DFT results

| Compound | Symmetry | Functional | Result |
|---|---|---|---|
| cubic cerium dialuminide | Fd-3m | AM05 | elastic constant C33 173 GPa; elastic constant C44 43.3 GPa; elastic constant C66 43.3 GPa |
| orthorhombic Ba3Gd2P4S16 | Pbcn | BLYP | energy of formation -1.20 eV per atom |